DFT results

r²SCAN run on Cu2Th [P6/mmm] finished: ε″ (interband, 0.5 eV) = 56, ε″ (interband, 0.75 eV) = 44, ε″ (interband, 1 eV) = 41, ε″ (interband, 1.25 eV) = 45, ε″ (interband, 1.5 eV) = 43, ε″ (interband, 2 eV) = 16
r2SCAN+rVV10 run on BrHPaTe [R3m] finished: ε″ (interband, 3 eV) = 5.9, ε″ (interband, 5 eV) = 6.6